With r²SCAN+rVV10, we obtain for the etch step *NbCl2 + *Cl → NbCl3(g) (the Nb is an adatom, and takes Cl from the terrace) on Nb(110) with 3.3 Cl per nm² on its terrace (1.23 nm² cell) (remark: not checked against measurements) a reaction energy (to the adsorbed products, before desorption) of 0.54 eV and a reaction energy (to the adsorbed product in its lowest form found) of 0.32 eV. Calculations on the loss of one H atom from adsorbed CH3CNHCH2 to the Ru(0001) surface, leaving CH3CNHCH* and H* with rev-vdW-DF2 (remark: not checked against measurements) yield a reaction energy (each species adsorbed separately) of -0.20 eV. With ωB97M-V//r²SCAN+rVV10, we obtain for the reaction O-[C5H13O2Si]* + HfCl4 → O-HfCl3* + [C5H13O2Si]Cl at a full inhibitor layer of trimethoxy(propyl)silane (bound by Si(nPr)(OMe)3 + H* → SiC5H13O2* + CH4O; 2.8 per nm²), less one molecule per cell, on amorphous SiO2 with 4.1×10¹⁴ OH/cm² (surface cell area 1.45 nm²) (remark: not checked against measurements; one patch of a glass that a learned potential made; the slab has a lower form) a reaction energy (from the separated reactants to the adsorbed products) of -0.64 eV. With r²SCAN+rVV10//rev-vdW-DF2, we obtain for dissociation of adsorbed TiF2 into adsorbed TiF and an adsorbed F atom on Al-terminated γ-TiAl(110) (remark: this method puts whole depositions too far uphill; the energy of spin polarization is rev-vdW-DF2's; the slab's lower magnetic state isn't used) a reaction energy (each species adsorbed separately) of 0.99 eV. Calculations on scission of OSiO* into SiO* and O* on the (011) face of IrSi terminated by Si (axes b < a < c) with RPBE//rev-vdW-DF2 (remark: not checked against measurements) yield a reaction energy (each species adsorbed separately) of 1.20 eV. With RPBE//rev-vdW-DF2, we obtain for dissociation of adsorbed CH3CH2CH2CH2 into CH3CH2CH2CH* and H* on Al-terminated Al3Ti(110) (remark: not checked against measurements) a reaction energy (each species adsorbed separately) of 0.55 eV. Calculations on the reaction Zr(cyclo[CCHCHCHCH])(N(CH3)2)3* → Zr(N(CH3)2)3* + cyclo[CCHCHCHCH]* on Si-terminated ZrSi2(021) (axes c < a < b) with rev-vdW-DF2 (remark: this method puts whole depositions too far uphill) yield a reaction energy (each species adsorbed separately) of -0.06 eV. Calculations on the etch step Cl2(g) → 2 Cl (each on 3 W) (Cl2 breaking its Cl-Cl bond) on (110)-oriented tungsten with a clean surface (1.13 nm² supercell) with rev-vdW-DF2//r²SCAN+rVV10 (remark: not checked against measurements) yield a reaction energy (from the separated reactants to the product) of -5.66 eV. With r²SCAN+rVV10, we obtain for the reaction Cl* + SiH3Cl → H* + SiH2Cl2 on silicon (100) surface, 2×1 dimer reconstruction, with one chlorine atom on each dimer atom (surface cell area 1.18 nm²) (remark: not checked against measurements) a reaction energy (from the separated reactants to the adsorbed products) of -0.36 eV, a reaction energy (from the separated reactants to the separated products) of -0.10 eV and a desorption energy of the gaseous product of 0.26 eV. Calculations on the reaction CHNH2* → CHNH* + H* on Ni/Si-terminated NiSi(010) (axes b < a < c) with RPBE//rev-vdW-DF2 (remark: not checked against measurements) yield a reaction energy (each species adsorbed separately) of -0.11 eV. With optB88-vdW//rev-vdW-DF2, we obtain for the step in which adsorbed CH3CC and adsorbed O react to give adsorbed CH2CC and adsorbed OH on Mo(321) (remark: not checked against measurements) a reaction energy (each species adsorbed separately) of 0.55 eV. Calculations on the reaction [C2F3O2]* + Ru(tmm)(CO)3 → [C2F3O2]Ru(tmm)(CO)2* + CO (Ru(tmm)(CO)3 = tricarbonyl(trimethylenemethane)ruthenium) at a full inhibitor layer of CF3COOH (bound by CF3COOH + NH2* → C2O2F3* + NH3; 3.4 per nm²), less one molecule per cell, on amorphous Si3N4 surface with 4.3 NH2 nm⁻² and 4.3 NH nm⁻² (surface cell area 1.16 nm²) with rev-vdW-DF2//r²SCAN+rVV10 (remark: not checked against measurements; its edge-sharing tetrahedra may be unusually reactive; one patch of a glass that a learned potential made; the slab has a lower form) yield a reaction energy (from the separated reactants to the adsorbed products) of 1.08 eV. With RPBE//rev-vdW-DF2, we obtain for dissociation of adsorbed SiCl2I2 into SiCl2I* and I* on Si-terminated NbSi2(10-12) (remark: not checked against measurements) a reaction energy (each species adsorbed separately) of -1.28 eV. With ωB97M-V//r²SCAN+rVV10, we obtain for the reaction GeH3* → GeH* + H2(g) (elimination from an adsorbed fragment; the group's H leaves with one of its own H atoms) at two bonded surface atoms (Ge-GeH3 and Ge-H) on Ge(110) surface with its remaining dangling bonds terminated by H (1.36 nm² supercell) (remark: not checked against measurements; the surface rearranged as it relaxed) a reaction energy (to the separated products) of 1.61 eV, a reaction energy (to the adsorbed products, before desorption) of 1.43 eV and a desorption energy of the gaseous product of 0.18 eV. Calculations on the reaction Al(CH3)* → Al* + CH3* on Al-terminated θ-CuAl2(001) with RPBE//rev-vdW-DF2 (remark: this method puts whole depositions too far uphill) yield a reaction energy (each species adsorbed separately) of -0.16 eV. Calculations on the reaction MoCl5 → MoCl4* + Cl* at a full inhibitor layer of hexanethiol (bound by HexSH → C6H13S* + ½ H2; 5.6 per nm²), less one molecule per cell, on clean TiN(100) (surface cell area 1.78 nm²) with r²SCAN+rVV10 (remark: not checked against measurements; other bonds change too; the inhibitors move aside, over an unknown barrier) yield a reaction energy (from the separated reactants to the adsorbed products) of -3.76 eV.